Compound; Symmetry; Functional; Colour CIELAB (L*); Colour CIELAB (a*); Colour CIELAB (b*); Colour CIELAB (C*)
Pd₄Ba₃Ge₄; Immm; DFT (r2SCAN); 77; -1; 20; 20